Crystal	Symmetry	Theory	Result
Sc15In32AlO72	P3	r²SCAN	ρ 6.20 g/cm3; signed distance to the hull of all other phases (positive above) 45 meV/atom; E_coh 5.34 eV atom⁻¹
TmCuMo2O8	P2/c	HSE	ρ 6.34 g/cm3; signed distance to the hull of all other phases (positive above) 57 meV/atom
LaMgPdSi2	P4/nmm	r²SCAN	ρ 5.39 g/cm3; signed distance to the hull of all other phases (positive above) 42 meV/atom; E_coh 4.57 eV atom⁻¹; total density of states (TDOS) at EF 0.28 per eV per atom
NaScHfO4	Pmc21	r²SCAN	ρ 6.11 g/cm3; signed distance to the hull of all other phases (positive above) 10 meV/atom; E_coh 6.66 eV atom⁻¹
Pt4GaSi3	Pm	r²SCAN	ρ 12.74 g/cm3; E_coh 5.68 eV atom⁻¹; total density of states (TDOS) at EF 0.204 per eV per atom
LiNiMnO4	Imma	r²SCAN	ρ 4.62 g/cm3; E_coh 4.78 eV atom⁻¹
Pa2Ir6B	Fm-3m	r2SCAN+rVV10	ρ 19.17 g/cm3; signed distance to the hull of all other phases (positive above) -10 meV/atom; E_coh 8.12 eV atom⁻¹; total density of states (TDOS) at EF 0.46 per eV per atom
MgHg2Te3	Cc	r2SCAN+rVV10	ρ 6.53 g/cm3; signed distance to the hull of all other phases (positive above) 13 meV/atom; E_coh 2.24 eV atom⁻¹